Compound  Symmetry  Functional  Se–neighbour distance averaged over the 2 closest atoms [angstrom]  S–neighbour distance averaged over the 2 closest atoms [angstrom]
Te4O4Se3S  Cm  HSE06+D3  2.609  2.474